gas-phase reaction PH2(NEtMe) → PH3 + MeN=CHMe by ωB97M-V//PBE0-D3(BJ) (remark: not checked against measurements) => reaction enthalpy at 298 K 59.7 kJ/mol, Gibbs energy of reaction at 298 K and 1 bar 14 kJ/mol, Gibbs energy of reaction at 500 K and 1 bar -18 kJ/mol, Gibbs energy of reaction at 700 K and 1 bar -50 kJ/mol